First-principles data

Formula	Symmetry	Theory	Remark	Result
Rb4BiAsSb4	Fmm2	PET-MAD-S 1.6 (machine-learned potential)	doubtful: it relaxed to a cell whose proportions differ from the given one's by over 8%	shear modulus (Hill average) 5.67 GPa; Young's modulus (Hill average) 14.51 GPa; Poisson's ratio (Hill average) 0.280; longitudinal speed of sound in a polycrystal 2.093 km/s; transverse speed of sound in a polycrystal 1.156 km/s; elastic Debye temperature 109.0 K
SrAg2SeTe	P3m1	PET-OMAD-S (machine-learned potential)	-	shear modulus (Hill average) 9.63 GPa; Young's modulus (Hill average) 27.08 GPa; elastic constant C11 76.04 GPa; elastic constant C12 38.27 GPa; elastic constant C13 34.31 GPa; elastic constant C33 69.47 GPa
BaAl2SnO6	P-3m1	SevenNet-0+D3(BJ) (machine-learned potential)	doubtful: the cell is unstable against strain in DFT	shear modulus (Hill average) 44.62 GPa; Young's modulus (Hill average) 120.8 GPa; elastic constant C11 151.7 GPa; elastic constant C12 99.48 GPa; elastic constant C13 137.7 GPa; elastic constant C33 298.7 GPa
Ba4Hf3PbO12	P4/mmm	PBEsol	-	shear modulus (Hill average) 94.92 GPa; Young's modulus (Hill average) 236.8 GPa; Poisson's ratio (Hill average) 0.248; longitudinal speed of sound in a polycrystal 5.801 km/s; transverse speed of sound in a polycrystal 3.360 km/s
W10CuAg	Immm	EAM (force field)	-	shear modulus (Hill average) 127.5 GPa; Young's modulus (Hill average) 326.4 GPa; highest zone-centre vibration of the computed cell 233.5 cm⁻¹; energy of mixing from W5Ag and W5Cu in the Cmmm structure 4.433 meV/atom; Poisson's ratio (Hill average) 0.280; longitudinal speed of sound in a polycrystal 4.897 km/s
LaIn2BiTe4	P2/m	LDA	-	shear modulus (Hill average) 19.89 GPa; Young's modulus (Hill average) 50.19 GPa; Poisson's ratio (Hill average) 0.262; longitudinal speed of sound in a polycrystal 3.007 km/s; transverse speed of sound in a polycrystal 1.708 km/s; elastic Debye temperature 176.1 K
ordered InP0.8Sb0.2	R3m	PET-OMat-S (machine-learned potential)	-	shear modulus (Hill average) 26.07 GPa; Young's modulus (Hill average) 66.81 GPa; elastic constant C11 88.97 GPa; elastic constant C12 32.70 GPa; elastic constant C13 28.56 GPa; elastic constant C33 101.0 GPa
SrAlPd2Ga	I-4m2	PET-OMAD-S (machine-learned potential)	-	shear modulus (Hill average) 21.53 GPa; Young's modulus (Hill average) 59.15 GPa; elastic constant C11 99.94 GPa; elastic constant C12 59.22 GPa; elastic constant C13 68.82 GPa; elastic constant C33 113.5 GPa
In2AlGa3P6	P1	PET-OMAD-S (machine-learned potential)	-	shear modulus (Hill average) 37.18 GPa; Young's modulus (Hill average) 95.53 GPa; highest zone-centre vibration of the computed cell 423.8 cm⁻¹; energy of mixing from InAl2P3 and InGa2P3 in the Cc structure 1.161 meV/atom; Poisson's ratio (Hill average) 0.285; Vickers hardness (empirical estimate) 5.614 GPa
In2Al3As4P	R3m	PET-OMAD-S (machine-learned potential)	-	shear modulus (Hill average) 30.66 GPa; Young's modulus (Hill average) 79.29 GPa; elastic constant C11 109.8 GPa; elastic constant C12 43.67 GPa; elastic constant C13 35.98 GPa; elastic constant C33 124.2 GPa
HgPb2Sn3Te6	C2/m	PET-OMat-S (machine-learned potential)	-	shear modulus (Hill average) 14.95 GPa; Young's modulus (Hill average) 39.44 GPa; Poisson's ratio (Hill average) 0.319; longitudinal speed of sound in a polycrystal 2.786 km/s; transverse speed of sound in a polycrystal 1.438 km/s; elastic Debye temperature 149.1 K
Ba2ZnO2Br2	C2/m	PBEsol	-	shear modulus (Hill average) 17.81 GPa; Young's modulus (Hill average) 46.28 GPa; Poisson's ratio (Hill average) 0.299; longitudinal speed of sound in a polycrystal 3.443 km/s; transverse speed of sound in a polycrystal 1.843 km/s
TaMo7	Im-3m	EAM (force field)	-	shear modulus (Hill average) 116.3 GPa; Young's modulus (Hill average) 303.2 GPa; elastic constant C11 424.5 GPa; elastic constant C12 174.0 GPa; elastic constant C44 110.6 GPa; Poisson's ratio (Hill average) 0.304
Li2HgSiS2Se2	Fmm2	PBEsol	-	shear modulus (Hill average) 16.12 GPa; Young's modulus (Hill average) 42.67 GPa; Poisson's ratio (Hill average) 0.324; longitudinal speed of sound in a polycrystal 3.739 km/s; transverse speed of sound in a polycrystal 1.910 km/s
Al2CO	R-3m	PET-OMat-S (machine-learned potential)	-	shear modulus (Hill average) 117.7 GPa; Young's modulus (Hill average) 290.6 GPa; elastic constant C11 352.9 GPa; elastic constant C12 106.1 GPa; elastic constant C13 85.70 GPa; elastic constant C33 382.5 GPa
LaPtP	P63/mmc	SevenNet-0 (machine-learned potential)	-	shear modulus (Hill average) 25.62 GPa; Young's modulus (Hill average) 71.51 GPa; elastic constant C11 170.6 GPa; elastic constant C12 124.0 GPa; elastic constant C13 84.93 GPa; elastic constant C33 128.1 GPa